Calculated properties

Crystal	Symmetry	Case	Functional	Remark	Binding energy of interstitial P to the vacancy (positive if they attract, without zero-point energy) [eV]	Binding energy of interstitial P to the vacancy (positive if they attract, with zero-point energy from r2SCAN) [eV]
intermetallic Mo$_3$Al	Pm-3n, No. 223	P at a vacancy trap on the Al sublattice, P coordinated by 12 Mo	PBEsol on rescaled r2SCAN geometries	not checked against measurements	8.06	8.09
TiAlN$_2$ (titanium aluminum nitride)	I4$_1$/amd, No. 141	P at a vacancy trap on the N sublattice, P adjacent to 3 Al and 3 Ti	r2SCAN+rVV10 on rescaled r2SCAN geometries	not checked against measurements; the small cell strains the interstitial, raising its energy	6.44	6.44
tantalum disilicide (TaSi$_2$)	P6$_2$22, No. 180	P at a vacancy trap on the Ta sublattice, P adjacent to 7 Si and 2 Ta	RPBE on rescaled r2SCAN geometries	not checked against measurements	2.95	2.97
trinickel silicide (Ni$_3$Si)	Pm-3m, No. 221	P at a vacancy trap on the Si sublattice, P coordinated by 12 Ni	RPBE on rescaled r2SCAN geometries	not checked against measurements; the small cell strains the interstitial, raising its energy	5.12	5.16